Computed values

[RPBE//rev-vdW-DF2] RhH(PF3)4* → Rh(PF3)4* + H* on Rh(111) precovered with 5.7 NH/nm², 1.57 nm² cell (remark: an adsorbed state may be short-lived; the reactant is unbound in this method, so this means little): activation energy from the adsorbed reactant = 0.12 eV
[r2SCAN+rVV10//rev-vdW-DF2] reaction Ir(MeCp)(cod)* → Ir(cyclo[C(CH2)CHCHCHCH])(cod)* + H* on Ir(211) precovered with 1.1 (MeCp) per nm², 1.82 nm² cell, cod: 1,5-cyclooctadiene (remark: the same calculation in rev-vdW-DF2 missed its lab check on clean surfaces' barriers; an adsorbate's ring lies on the surface, and has nearly left its metal): activation energy from the adsorbed reactant = 0.23 eV